Calculated properties

Within r2SCAN, AgGaTeS (Cc) (remark: signs depend on the cell's orientation) is found to have a d32 coefficient for second-harmonic generation of 63.0 pm/V, a d31 coefficient for second-harmonic generation of -58.2 pm/V, a d13 coefficient for second-harmonic generation of -37.1 pm/V, a d12 coefficient for second-harmonic generation of -15.8 pm/V, a d11 coefficient for second-harmonic generation of -11.3 pm/V and a d33 coefficient for second-harmonic generation of 5.81 pm/V.
Electrons in the conduction band of RhSbP (P2_1/c, #14) was studied in HSE06 with spin–orbit coupling, where its 300 K Seebeck coefficient when doped to 1e+18 carriers per cubic centimeter equals -541 μV/K, its 300 K Seebeck coefficient when doped to 1e+19 carriers per cubic centimeter equals -346 μV/K, its 300 K Seebeck coefficient when doped to 1e+20 carriers per cubic centimeter equals -171 μV/K and its 300 K Seebeck coefficient when doped to 1e+21 carriers per cubic centimeter equals -84 μV/K.
Ca2MgMoO6 (P2_1/c, #14) (at T = 300 K) was studied in r2SCAN, where its median free path of the heat carriers equals 33 nm, its median group velocity of heat-carrying phonons equals 3.8 km/s and its median τph (heat carriers) equals 7.5 ps.
Within r2SCAN, CuScSe2 (C2/m, #12) (at T = 300 K) is found to have a size of cubic forces relative to harmonic forces in per cent for classical thermal motion of 22, a % of heat-carrying phonon scattering from 4ph processes of 10 and a percentage contribution of tunneling to thermal conductivity of 6.
SrNi2Sn2O7 (I4/mmm, #139) was studied in r2SCAN+U and HSE06, where its static relative permittivity equals 25.5.
SrMg2Ga2N4 (Cm, #8) (at T = 300 K) was studied in r2SCAN, where its phonon thermal conductivity in the a direction inside one 100 nm grain equals 3.9 W/(m·K), its single-grain lattice thermal conductivity κl (b axis, 100 nm grain) equals 9.1 W/(m·K) and its phonon thermal conductivity in the c direction inside one 100 nm grain equals 3.7 W/(m·K).
Electrons in the conduction band of WMo3Te2S6 (P-6m2, #187) was studied in r2SCAN with spin–orbit coupling (remark: The undoped crystal's own electrons and holes change the coefficient by 10 μV/K or more up to 10²⁰ per cm³ at 300 K, up to 10²⁰ at 600 K and up to 10²¹ at 900 K, and the second set's often at heavier doping and lower temperature too. Those values, of which some even have their sign reversed, hang on the overlap, and on giving electrons and holes the same relaxation time. r2SCAN can close a real gap), where its largest ratio of power factor to scattering time at 300 K equals 2.7 ×10¹⁰ W/(m K² s), its largest ratio of power factor to scattering time at 600 K equals 8.8 ×10¹⁰ W/(m K² s) and its largest ratio of power factor to scattering time at 900 K equals 15 ×10¹⁰ W/(m K² s).
Lu(SeO3)Cl (Pnma, #62) was studied in r2SCAN, where its √⟨u_a²⟩ of Lu at 298 K equals 0.098 Å, its rms displacement u_rms of Lu along [010] at T = 298 K equals 0.076 Å, its 298 K rms displacement ⟨u_c²⟩^(1/2) of lutetium atoms equals 0.080 Å, its √⟨u_a²⟩ of Se at 298 K equals 0.092 Å, its rms displacement u_rms of Se along [010] at T = 298 K equals 0.094 Å and its 298 K rms displacement ⟨u_c²⟩^(1/2) of selenium atoms equals 0.094 Å.
CuPt-ordered In2AsP (at T = 600 K) was studied in r2SCAN+rVV10, where its phonon thermal conductivity equals 12 W/(m·K), its lattice thermal conductivity without isotope scattering equals 12 W/(m·K), its lattice thermal conductivity κL for 100 nm grains equals 4.8 W/(m·K), its lattice thermal diffusivity αL equals 7.9 mm²/s, its volumetric specific heat at constant volume equals 1.52 MJ/(m³ K) and its heat-capacity-weighted relative anharmonic linewidth (% of phonon frequency) equals 1.9.
In5GaF8 (I-4) was studied in r2SCAN, where its powder SHG coefficient equals 2.84 pm/V, its d_max for E(2ω) ∥ E(ω) equals 3.88 pm/V and its Miller δ equals 0.077 pm/V.
Cu2HgSiSe4 (I-42m) (at 300 K) was studied in r2SCAN, where its median free path of the heat carriers equals 53 nm, its median group velocity of heat-carrying phonons equals 1.7 km/s and its median τph (heat carriers) equals 35 ps.
Within r2SCAN+U, strontium cobalt vanadate (SrCo2V2O8) (I4_1cd, #110) is found to have a root-mean-square displacement of Sr along one axis at 298 K of 0.108 Å, a root-mean-square displacement of Co along one axis at 298 K of 0.077 Å, a root-mean-square displacement of V along one axis at 298 K of 0.071 Å and a root-mean-square displacement of O along one axis at 298 K of 0.095 Å.